DFT results

Re2MoS3Se2Te (Cm) | r2SCAN+D3(BJ) | mean distance from Mo to its 6 nearest neighbours 2.476 Å | mean distance from Re to its 6 nearest neighbours 2.497 Å
Hf3MoSSe5Te2 (Pm) | r2SCAN+rVV10 | mean distance from Mo to its 6 nearest neighbours 2.652 Å | mean distance from Hf to its 6 nearest neighbours 2.695 Å
MoW3O12 (P1) | GGA-PBEsol | mean distance from Mo to its 6 nearest neighbours 1.924 Å
HfMo3SSe5Te2 (Pm) | r2SCAN+rVV10 | mean distance from Mo to its 6 nearest neighbours 2.589 Å | mean distance from Hf to its 6 nearest neighbours 2.640 Å